Computed values

We ran BLYP on BeZn2CdSeTe3 (Cm) (remark: doubtful: it includes the strain energy of another functional's geometry) and found that its energy of formation is -0.5 eV per atom. When ordered Si0.5Sn0.375Ge0.125 (P-43m, no. 215) is calculated with PET-OMat-S (machine-learned potential), the energy of formation is 0.1 eV per atom. When Sc3Ga (P63/mmc, no. 194) is calculated with r2SCAN+SOC, the energy of formation is -0.4 eV per atom. We ran PET-OMAD-S (machine-learned potential) on Sc6Al2N (Fm-3m) and found that its energy of formation is -0.8 eV per atom.